Simulation summary

## La12Si6Bi (space group Im-3)
r2SCAN results
site-resolved magnetic moment (La): 0.09 μ_B
site-resolved magnetic moment (Bi): -0.07 μ_B

## C26H28CoF2N4O10 (space group P-1)
r2SCAN+rVV10 results
site-resolved magnetic moment (Co): 2.59 μ_B

## Ra2YbAg5S6 (space group C2/m)
r2SCAN results
site-resolved magnetic moment (Yb): 0.60 μ_B

## K2CeInBr8 (space group P2/m)
r2SCAN+U results
site-resolved magnetic moment (Ce): 1.01 μ_B

## CrSCl (space group Pmmn)
r2SCAN+rVV10 results
site-resolved magnetic moment (Cr): 2.76 μ_B
site-resolved magnetic moment (S): -0.11 μ_B

## TiVMnN (space group I4mm)
r2SCAN results
site-resolved magnetic moment (Ti): -0.06 μ_B
site-resolved magnetic moment (V): -1.26 μ_B
site-resolved magnetic moment (Mn): 2.32 μ_B

## V3Mn4Al (space group Pmmm)
r2SCAN results
site-resolved magnetic moment (Al): -0.11 μ_B

## WI2Cl2 (space group Cmmm)
r2SCAN+U+rVV10 results
site-resolved magnetic moment (W): 1.27 μ_B

## Ni3InSnS2 (space group R-3m)
r2SCAN results
site-resolved magnetic moment (Ni): 0.07 μ_B

## Sr8MgIn2 (space group Immm)
r2SCAN results
site-resolved magnetic moment (Mg): 0.05 μ_B

## Rb2MoBr2F4 (space group I4/mmm)
r2SCAN+U+rVV10 results
site-resolved magnetic moment (Mo): 1.06 μ_B

## EuCo9Si2 (space group I41/amd)
r2SCAN results
site-resolved magnetic moment (Eu): -6.72 μ_B
site-resolved magnetic moment (Si): -0.08 μ_B